DFT results

Task: estimate the r²SCAN result for the V-Mo compound VMo₂ [I4/mmm, No. 139].
Answer: density of states within about 0.2 eV of the Fermi level 0.483 states/eV per atom, mean Fermi velocity 7.114 10⁵ m/s, Drude plasma energy (mean over directions) 7.136 eV, Drude plasma energy (in the basal plane) 7.209 eV, Drude plasma energy (along c) 6.986 eV and resistivity times mean free path, ρλ (mean over directions) 8.086 10⁻¹⁶ Ω m²

Q: What does BLYP give for Ta2Zr2Ru [I4/mmm] (on the lattice of Ta2Nb2Ru)?
A: The density of states within about 0.2 eV of the Fermi level is 1.075 states/eV per atom.

Q: What does optB88-vdW give for Si₄GeC₃ [P4̄3m, No. 215] (-0.8% biaxial strain in the (001) plane)?
A: The density of states within about 0.2 eV of the Fermi level is 0.111 states/eV per atom, the energy relative to the unstrained cell is 1.634 meV/atom and the mean in-plane stress, positive in tension is -2.512 GPa.

Task: estimate the r²SCAN-L result for the Au-Pt compound AuPt₂ [P3̄m1, No. 164].
Answer: density of states within about 0.2 eV of the Fermi level 1.221 states/eV per atom and mean Fermi velocity 3.956 10⁵ m/s

Task: estimate the DFT-LDA result for Zr3Cu4Ge2 [P-62m].
Answer: density of states within about 0.2 eV of the Fermi level 0.360 states/eV per atom

Task: estimate the rVV10 result for MgSc2Hf [P4/mmm].
Answer: density of states within about 0.2 eV of the Fermi level 1.106 states/eV per atom and mean Fermi velocity 2.117 10⁵ m/s

Q: What does vdW-DF3-opt2 give for HfPt₂Se₅Te [P3m1, No. 156]?
A: The density of states within about 0.2 eV of the Fermi level is 0.252 states/eV per atom.

Task: estimate the AM05 result for the Ag-Ga compound Ag₃Ga₂ [P3̄m1, No. 164].
Answer: density of states within about 0.2 eV of the Fermi level 0.254 states/eV per atom

Q: What does optPBE-vdW give for the titanium vanadium tungsten nitride TiVW₂N₄ [Pmm2, No. 25]?
A: The density of states within about 0.2 eV of the Fermi level is 0.333 states/eV per atom.

Q: What does rev-vdW-DF2 give for Mn2CoZn [P4mm] (-0.75% biaxial strain in the (100) plane)?
A: The density of states within about 0.2 eV of the Fermi level is 1.022 states/eV per atom, the mean Fermi velocity is 1.647 10⁵ m/s, the spin polarisation near the Fermi level is 16.69 % and the largest spin moment on one atom is 3.210 μB.

Q: What does HSE give for the Ba-Al-Sn compound Ba₂Al₇Sn [P4̄m2, No. 115]?
A: The density of states within about 0.2 eV of the Fermi level is 0.209 states/eV per atom.

Task: estimate the GGA-PBEsol result for Ni2ZnGe [Fm-3m].
Answer: density of states within about 0.2 eV of the Fermi level 0.476 states/eV per atom, mean Fermi velocity 6.365 10⁵ m/s, Drude plasma energy (mean over directions) 6.780 eV and resistivity times mean free path, ρλ (mean over directions) 7.147 10⁻¹⁶ Ω m²

Q: What does GGA-PBEsol give for the Ag-Al compound AgAl₆ [C2/m, No. 12]?
A: The density of states within about 0.2 eV of the Fermi level is 0.395 states/eV per atom.

Task: estimate the mBEEF result for the cadmium iron silicide Cd₂Fe₃Si [R3̄m, No. 166] (+1.6% biaxial strain in the (0001) plane).
Answer: density of states within about 0.2 eV of the Fermi level 0.455 states/eV per atom, spin polarisation near the Fermi level -31.66 %, largest spin moment on one atom 2.606 μB and mean in-plane stress, positive in tension 3.110 GPa

Q: What does HSE give for the silver calcium phosphide Ag₄CaP₂ [R3̄m, No. 166]?
A: The density of states within about 0.2 eV of the Fermi level is 0.031 states/eV per atom.

Q: What does DFT-LDA give for the W-Hg compound W₈Hg [I4/mmm, No. 139]?
A: The density of states within about 0.2 eV of the Fermi level is 0.729 states/eV per atom.